formula; symmetry; case; theory; result
MnFeF6; R-3, No. 148; at the lattice parameters of MnNiF6; DFT-r2SCAN; magnetic moment per atom 1.12 μB per atom
NaB6C; Amm2, No. 38; -; DFT-PBEsol; CBM effective mass 0.35 m0
La3Cu2Li4; C2/m; -; DFT-PBEsol; Debye characteristic temperature from elastic data 165.3 K
CeCoSi2; Cmcm, No. 63; -; SevenNet-0 (machine-learned potential); cell volume per atom 16.8 Å³ per atom
C2N2S; Pbca, No. 61; +3% biaxial strain parallel to (100), zero out-of-plane strain; HSE06+D3(BJ); "calculated Eg^dir 5.095 eV; hole conductivity effective mass (directional harmonic mean) 4.781 m0"
NiCuGaAl; F-43m, No. 216; -; PET-OMat-S (machine-learned potential); cell volume per atom 12.7 Å³ per atom
Co3PtAl4; Im-3m, No. 229; -; DFT-PBEsol; ΔHf -0.67 eV/atom
LaCuSeSO8; P3m1, No. 156; -; GW (G₀W₀@r2SCAN); calculated band-gap energy 2.36 eV